Calculated properties

[the study of adsorption in HSE06+D4 (starting from r²SCAN+rVV10's structures)] Sn(SCN)F (Pnma), (001) surface: E_ads of CO (HSE06+D4) = -0.14 eV
[the study of adsorption in HSE06+D4 (starting from r²SCAN+rVV10's structures)] Cd4 Se3 Te1(210) (No. 215): E_ads of CO (HSE06+D4) = -0.34 eV
[the study of adsorption in HSE06+D4 (starting from r²SCAN+rVV10's structures)] GeSiS4 (I-4), (110) surface: E_ads of CO (HSE06+D4) = -0.33 eV
[the study of adsorption in HSE06+D4 (starting from r²SCAN's structures)] N1 Ta1 Zr1(001) (No. 129): E_ads of CO (HSE06+D4) = -0.85 eV